Computed values

crystal & space group & system & method & remark & result \\
\hline
In segregated at the Σ7 (321)[-111] symmetric tilt grain boundary in fcc Cu & - & A = 0.96 nm² per solute & RPBE & only its sign in r2SCAN was checked against measurements & Rice-Wang change in work of separation per solute atom, solute left in its as-cleaved position (negative if embrittling) -0.32 eV \\
hydroxylated monoclinic HfO2(-111), with 2.3 terminal OH and 2.3 bridging OH per nm² & - & surface Hf atom (bonded to 6 O, and to C of the adsorbate; 1.6 Å below the adsorbate-free surface's top heavy atom) beside the adsorbed product of the step Ni(CO)4 → Ni(CO)3* + CO, coverage 0.76 per nm² & PBEsol ΔSCF on r²SCAN+rVV10 geometries & its lab check passed, but had no case like this; the product may have lower forms; less sure, as electrons probably drifted into a level that the hole pulls down; less sure for a transition metal in a compound & Hf 4f7/2 BE shift from the substrate signal 0.14 eV \\
V at the Σ11 (332)[1-10] symmetric tilt grain boundary in bcc Mo & - & one solute atom per 0.93 nm² & PBEsol & only its sign in r2SCAN was checked against measurements & Rice-Wang strengthening energy per solute atom (positive = strengthening, negative = embrittling), solute in its most stable site on either fracture surface -0.17 eV \\
H-terminated GaN(0001)-(2×2) with N adatoms & - & reaction SiH2Cl2(g) + H* → SiH2Cl* + HCl(g) (exchange with a surface group; the molecule's Cl atom bonds to the surface group's H atom, and the rest of the molecule stays on the surface) at a surface N adatom, surface supercell of 1.05 nm² & rev-vdW-DF2//r²SCAN+rVV10 & not checked against measurements; a higher saddle may lie on the way; the saddle covers only a later part of the step; the saddle covers only part of the step; the saddle may be that of another motion & ΔE‡_rev (adsorbed products) 0.03 eV \\
GaSb & - & gallium-on-antimony antisite defect adjacent to a gallium-on-antimony antisite defect, ground-state configuration in each charge state & HSE06 & the pair may not be bound; not checked against measurements & minimum dE_f/dε over defect orientations for biaxial tensile strain in the (001) plane, q = -3, EF at the VBM 32 meV/%; biaxial strain coefficient of the defect formation energy ((001) plane, tensile positive), highest value over all orientations, charge state -3, Fermi energy at the valence-band edge 82 meV/%; strain derivative of the defect formation energy for uniaxial stress along [110] (tensile strain positive), charge state -3, EF at the VBM, minimum over defect orientations 7 meV/%; max. dE_f/dε over orientations (uniaxial stress ∥ [110], tensile ε > 0, q = -3, EF = E_VBM) 73 meV/% \\
m-ZrO2 & - & interstitial carbon atom, total spin moment of 1 μB in the -3 charge state and 0 μB in the -4 charge state, with a metastable structure in the -4 charge state & DD-r²SCAN & one charge is never the lowest (negative U); the same atoms are lower as another defect; the host also self-traps holes; such barriers missed their lab check, and real ones can be far lower & Marcus-theory energy barrier to hole capture, initial charge -4 2.11 eV \\
In-Ga-Zn oxide (amorphous, 2:1:3 metal atomic ratio) & - & O atom (neighbours Zn at 2.01 Å (which has 4 O), In at 2.13 Å (5 O), In at 2.16 Å (5 O), In at 2.23 Å (5 O); 2.6 Å from the defect) at an O vacancy holding two H (charge 0; as two H on metals; the missing O was bonded to 3 In and 1 Zn; nearest metals In at 2.0 Å, In at 2.1 Å, Zn at 2.5 Å, In at 2.6 Å and Zn at 3.2 Å) & LAK ΔSCF on r²SCAN geometries & not checked against measurements; a learned potential made the glass & O 1s core-level binding energy shift relative to the O average in the defect-free film 0.05 eV \\
the gas-phase dissociative electron attachment e⁻ + SeH(NEt2) → SeH + NEt2⁻ & - & - & B2GP-PLYP-D3(BJ)//ωB97X-D3(BJ) & not checked against measurements & thermochemical threshold at 0 K 1.31 eV \\
silanol-terminated SiO2(101) in the α-cristobalite structure, αOH = 4.9 OH/nm² (single silanols only) & - & reaction Ni(CO)4 → Ni(CO)3* + CO (neutral ligand's displacement), surface supercell of 1.63 nm² & transition-state theory on r²SCAN+rVV10 & not checked against measurements & common logarithm of the barrier-crossing frequency per free site, in s⁻¹, from the gas at 1 Torr and 100 °C -8.9; common logarithm of the barrier-crossing frequency per free site, in s⁻¹, from the gas at 1 Torr and 200 °C -6.5; common logarithm of the barrier-crossing frequency per free site, in s⁻¹, from the gas at 1 Torr and 300 °C -4.8; common logarithm of the barrier-crossing frequency per free site, in s⁻¹, from the gas at 1 Torr and 400 °C -3.7; log k (base 10, s⁻¹) referenced to the adsorbed state, T = 100 °C -3.3; log k (base 10, s⁻¹) referenced to the adsorbed state, T = 200 °C 0.3 \\
subsurface interstitial O under the Si-terminated C49-TiSi2(021) surface & - & axes a < c < b, the most weakly bound atom of an adsorbed layer of 4.9 O atoms/nm² (4 per cell), with the others left on the surface, most stable site up to 2.37 Å deep & rev-vdW-DF2 & the real surface would probably be partly covered by its own adatoms & largest atomic displacement in the host lattice caused by all the cell's oxygen atoms together 0.80 Å; host-lattice strain energy per cell due to all O atoms 3.10 eV \\
Si2N2O & Cmc21 & Co on Si's site, charge +1, spin 3, about C1 symmetry, nucleus: N with 2 Si at 1.72 to 1.73 Å and 1 Co at 1.80 Å, 1.8 Å from the atom with the most spin & DD-PBE0 on HSE06 geometries & - & isotropic part of the nitrogen-14 hyperfine tensor 6.06 MHz; ¹⁴N dipolar HFCC A_dip (A∥ = A_iso + 2A_dip) 1.84 MHz; ¹⁴N quadrupole coupling constant e²qQ/h -0.65 MHz; ∫(ρ↑ − ρ↓) dV over the atom's Voronoi cell 0.446 electrons \\
Si(111) surface terminated by one H per top-layer Si, after replacement of 5.2 per nm² of the H by F & - & one impact of a neutral 25 eV Ar atom, incident along the surface normal, aim point 0.1 Å from the topmost Si, trajectory 0.10 Å from H (1.5 Å above the top) and 0.10 Å from a top Si, T = 0 K & r²SCAN molecular dynamics & one trajectory, not a mean & highest recoil energy among the slab's hydrogen atoms 7.16 eV \\
ferroelectric NbLiO3 & - & tungsten incorporated on the lithium sublattice & HSE06 & spin-orbit coupling matters here, and is left out; less sure for a partly filled d or f shell; a charge may not be stable; the host's gap is unsure & (+1/0) charge transition level below the CBM 0.93 eV; (0/−1) charge transition level below the CBM 0.92 eV \\
Bi_4 cluster on Ru(0001) fully covered with H occupying the fcc hollow sites & - & adsorption only, no surface reaction & PBEsol & the same calculation in r2SCAN+rVV10 missed its lab check & energy difference between heaped or upright and flat-lying structures (former minus latter) 1.50 eV \\
ordered Hf0.5Zr0.5O2 & #7 & carbon incorporated on the oxygen sublattice adjacent to fluorine incorporated on the oxygen sublattice, polar orthorhombic phase, Hf and Zr in alternate (001) planes, charge -2, spin 1/2, on the O site with 1 Hf and 2 Zr at a mean 2.11 Å and the O site with 2 Hf and 2 Zr at a mean 2.19 Å, about C1 symmetry, nucleus: Hf with 7 O at 2.03 to 2.26 Å, 3.38 Å from the atom with the most spin & PBEsol on HSE06 geometries & - & ∫(ρ↑ − ρ↓) dV over the atom's Voronoi cell 0.025 electrons \\
amorphous In2O3 & - & O atom (neighbours In at 2.12 Å (which has 5 O), In at 2.14 Å (6 O), In at 2.22 Å (5 O), In at 2.28 Å (6 O)), quenched, defect-free, sample ID 7, 1 eV broadening applied, energy calibrant: measured ZnO peak & r²SCAN with half a core hole & not checked against measurements; a learned potential made the glass & O K-edge absorption intensity at the top of peak 1 of 3 (as a cross section) 1.41 Mb; maximum cross-section σ_max of O K-edge absorption peak 2 of 3 1.01 Mb; O K-edge XAS peak height (absolute cross section, 3rd of 3 peaks) 0.37 Mb \\
bare (100) facet of CoO & - & reaction Co* + 2 Hacnac(g) → Co vacancy holding 2 H + Co(acnac)2(g) (acnac = 4-iminopent-2-en-2-olate) at a top Co atom (originally bonded to 5 O), cell area 1.42 nm² & HSE06-D3(BJ)//r²SCAN+rVV10 & r2SCAN+rVV10 missed its lab check on which materials etch; a structure isn't fully relaxed; another spin state is close in energy; its electronic state is in doubt & overall reaction energy per removed atom 0.09 eV \\
In-Ga-Zn oxide (amorphous, 5:1:3 metal atomic ratio) & - & O atom (bonded to 2 In and 2 Zn; 3.54 Å from the defect) at interstitial H (charge +1; as a hydroxyl; nearest metals Zn at 2.4 Å, Ga at 2.4 Å, In at 2.4 Å, In at 2.5 Å and Zn at 2.6 Å) & r2SCAN & not checked against measurements; a learned potential made the glass; without the cell's charged background, about 0.2 eV higher per unit of positive charge; with the core hole its sign may differ & initial-state O 1s core-level shift (CLS) from the mean O binding energy in the defect-free film -0.23 eV; ΔEB(O 1s, initial state) with respect to the same site in the defect-free cell 0.30 eV \\
an extra O atom in amorphous Cu50Zr50 & - & mean over cells & r²SCAN on a learned potential's geometries & a learned potential made the glass; too high, as those sites weren't relaxed in DFT & median ΔE of the other sites relative to the lowest-energy site 1.79 eV \\
4H-SiC & #186 & silicon-on-carbon antisite defect adjacent to titanium incorporated on the silicon sublattice, 4H polytype, charge +1, spin 1/2, on the quasi-cubic site of C and the quasi-cubic site of Si, about C3v symmetry, nucleus: Si with 4 C at 1.88 to 2.00 Å, 6.66 Å from the atom with the most spin & PBEsol on HSE06 geometries & the isotropic part lacks core polarization & isotropic part of the ²⁹Si hyperfine tensor -14.9 MHz; anisotropic ²⁹Si hyperfine constant b (A∥ = a + 2b) -2.49 MHz \\
corundum (Al2O3) & - & gallium incorporated on the aluminum sublattice adjacent to an interstitial hydrogen atom, charge 0, spin 1/2, about C3 symmetry, nucleus: O with 4 Al at 1.87 to 1.99 Å and 1 H at 2.02 Å, 2.02 Å from the atom with the most spin, mean of 3 alike & r²SCAN on HSE06 geometries & this charge is never the stable one & CQ(¹⁷O) 2.11 MHz; ∫(ρ↑ − ρ↓) dV over the atom's Voronoi cell 0.051 electrons \\
adsorbed Al(CH3)3 splitting into adsorbed Al(CH3)2 and adsorbed CH3 on the Al-terminated (100) facet of RuAl, precovered with 1.9 PF3 nm⁻² & - & A = 1.07 nm² & optB88-vdW//rev-vdW-DF2 & this method puts whole depositions too far uphill; an adsorbed state may be short-lived & reaction energy with each species adsorbed separately 0.31 eV \\
ordered In0.25Al0.75As & #215 & interstitial zinc atom, ordered alloy, elemental reference states for all atomic chemical potentials & rev-vdW-DF2 with HSE06 band edges & a lower state may be missing; not checked against measurements & formation energy (EF = Eg/2) 2.12 eV; ground-state defect charge for EF − EV = Eg/2 2 e \\
amorphous In-Ga oxide (In:Ga = 1:5) & - & O atom (bonded to 3 Ga at 1.82 to 1.93 Å), defect-free, quenched sample 6 & r2SCAN & such values missed their lab check; a learned potential made the glass & ¹⁷O C_Q 6.31 MHz; EFG tensor asymmetry 0.20 \\
a-InGaO (In:Ga = 2:1) & - & O atom (bonded to 1 In and 2 Ga; to 2 In and 2 Ga without the defect; 3.93 Å from the defect) at interstitial H (charge -1; as a hydroxyl; nearest metals Ga at 2.5 Å, In at 2.6 Å, In at 2.7 Å, Ga at 2.8 Å and In at 3.5 Å) & LAK on r²SCAN geometries & such values missed their lab check; a learned potential made the glass; it may ionize in a larger cell; metals trap two of the electrons, and in HSE06 such forms are almost never as stable as charge +1 & ¹⁷O C_Q 3.80 MHz \\
SiH4* + Cl* → SiH3* + HCl* on Si-terminated tetragonal MoSi2(112) at a precoverage of 8.1 Cl/nm² & - & A = 1.24 nm² & rev-vdW-DF2 & this method missed its lab check on clean surfaces' barriers; the surface itself rearranges; the layer has a lower arrangement that the search missed; the barrier may be too high, as the path starts above the reactants' lowest state; the layer rearranges into a higher form than its reference, and a lower one may exist; may include a further rebuilding of the surface & activation energy Ea (reference: reactants adsorbed separately) 1.90 eV \\
tetragonal polymorph of HfO2 (P42/nmc) with 9.38% of its cation sites taken by Al and 9.38% by V & - & fully relaxed, single Hf26Al3V3O64 SQS & r²SCAN+rVV10 & the tetragonal cell is distorted, and is tetragonal only on average & effective coordination of Al atoms 4.0; d_mean(Al), bond length 1.812 Å; effective coordination of Hf atoms 6.3; d_mean(Hf), bond length 2.113 Å; effective coordination of V atoms 4.6; d_mean(V), bond length 1.796 Å \\
In-Ga-Zn oxide (amorphous, 2:1:2 metal atomic ratio) & - & Ga atom (bonded to 4 O; 2.72 Å from the defect) at interstitial H (charge -1; as a hydroxyl; nearest metals In at 2.6 Å, In at 2.7 Å, Ga at 2.7 Å, In at 2.8 Å and In at 3.0 Å) & r2SCAN & not checked against measurements; a learned potential made the glass; it may ionize in a larger cell; metals trap two of the electrons, and in HSE06 such forms are almost never as stable as charge +1; includes a lasting rearrangement of the glass; without the cell's charged background, about 0.2 eV higher per unit of positive charge; with the core hole its sign may differ & initial-state Ga 1s core-level shift (CLS) from the mean Ga binding energy in the defect-free film 0.38 eV; ΔEB(Ga 1s, initial state) with respect to the same site in the defect-free cell 0.43 eV \\
gaseous SiMe2(OH)2 & - & name: dihydroxydimethylsilane & G0W0@ωB97X-D3(BJ)//ωB97X-D3(BJ) & - & BE of occupied level 1 (levels counted from the highest, degeneracies grouped) 10.9 eV; BE of occupied level 2 (levels counted from the highest, degeneracies grouped) 11.9 eV; BE of occupied level 3 (levels counted from the highest, degeneracies grouped) 12.0 eV; BE of occupied level 4 (levels counted from the highest, degeneracies grouped) 13.3 eV; BE of occupied level 5 (levels counted from the highest, degeneracies grouped) 13.4 eV; BE of occupied level 6 (levels counted from the highest, degeneracies grouped) 13.9 eV \\
In-Ga-Zn oxide (amorphous, 1:1:2 metal atomic ratio) & - & O atom (bonded to 1 Ga and 3 Zn; 3.06 Å from the defect) at interstitial H (charge -1; as a hydroxyl; nearest metals Zn at 2.4 Å, Zn at 2.4 Å, Zn at 2.5 Å, Zn at 2.8 Å and In at 2.9 Å) & r2SCAN & not checked against measurements; a learned potential made the glass; it may ionize in a larger cell; metals trap two of the electrons, and in HSE06 such forms are almost never as stable as charge +1; includes a lasting rearrangement of the glass; without the cell's charged background, about 0.2 eV higher per unit of positive charge; with the core hole its sign may differ & initial-state O 1s core-level shift (CLS) from the mean O binding energy in the defect-free film 0.17 eV; ΔEB(O 1s, initial state) with respect to the same site in the defect-free cell 0.04 eV \\
Ru(cyclo[CCHCHCHCH]) adsorbed on Ru/Si-terminated CsCl-type RuSi(110) precovered with 14.4 Si per nm² & - & A = 0.97 nm² & r²SCAN+rVV10//rev-vdW-DF2 & the same calculation in rev-vdW-DF2 missed its lab check on clean surfaces; the surface itself rearranges; the layer rearranges into a higher form than its reference, and a lower one may exist; an adsorbed state may be short-lived & E_f [reference phases: Ru(s), CH4(g), H2(g)] 5.77 eV; E_ads − E_ads(clean surface), positive if weaker -1.12 eV \\
C & Fd-3m & As on C's site next to Mg on C's site, charge 0, spin 1/2, about C3v symmetry, nucleus: C with 4 C at 1.54 to 1.57 Å, 3.4 Å from the atom with the most spin, mean of 3 alike & r²SCAN on HSE06 geometries & in a test radical the isotropic part was over 25% off the all-electron value & isotropic ¹³C hyperfine coupling constant 11.4 MHz; ¹³C anisotropic hyperfine parameter b (A∥ = a + 2b) 0.69 MHz \\